Calculated properties

Compound, Space group, Method, Result
L10 MnPd, P4/mmm, "r2SCAN+DMFT at 600 K with a fixed double counting, paramagnetic, with an assumed rate for phonons", resistivity at 600 K by DMFT 115 μΩ cm; paramagnet's Seebeck coefficient at 600 K by DMFT 24 μV/K
rhombohedral Pr2Co15Al2, R-3m, "r2SCAN+DMFT at 600 K with a fixed double counting, paramagnetic, with an assumed rate for phonons", resistivity at 600 K by DMFT 86 μΩ cm
Mn12Fe17, I-43m, "r2SCAN+DMFT at 600 K with a fixed double counting, paramagnetic, with an assumed rate for phonons", resistivity at 600 K by DMFT 103 μΩ cm; paramagnet's Seebeck coefficient at 600 K by DMFT -10 μV/K
C14 NbFe2, -, "r2SCAN+DMFT at 600 K with a fixed double counting, paramagnetic, with an assumed rate for phonons", resistivity at 600 K by DMFT 74 μΩ cm